DFT-HSE06 gives Sc2Se3 (Immm) (cell parameters taken from Ag2Se3) a calculated band gap of 0.00 eV. In experiments on unstrained Sc2Se3 (Fddd), the band gap is 2.13 eV. HSEsol predicts that SbCr2AlO6 (R3) has an elastic constant C44 of 105.6 GPa, a largest spin moment on one atom of 2.599 μB, a Poisson's ratio (Hill average) of 0.311, a longitudinal speed of sound in a polycrystal of 7.686 km/s, a transverse speed of sound in a polycrystal of 4.021 km/s and an elastic Debye temperature of 617.2 K.